Calculated properties

We ran r2SCAN+rVV10 on La2Os2I [P63/mmc] and found that its density is 9.09 g/cm³, its energy above competing phases is -40 meV/atom, its cohesive energy is 6.08 eV/atom and its states at Fermi level is 1.16 per eV per atom.

When Y2SeI2 [P-3m1] (wavelength: 440, thickness: 10) is calculated with r2SCAN+rVV10, from the optical spectrum, the plasma energy of the free electrons is 2.04 eV.

When yttrium triiodide [R-3] is calculated with an optimally tuned hybrid (PBE-based), the tuned share of exact exchange at short range is 46.8 % and the spread of the Wannier function that it's tuned on is 2.40 Å².

When ThTe2Br2 [P-1] is calculated with an independent-particle absorption spectrum (r2SCAN+D4, shifted to HSE06's gap) (remark: by direct transitions alone, 0.11 eV above the indirect gap), the photon energy at which absorption reaches 1 per μm is 2.01 eV.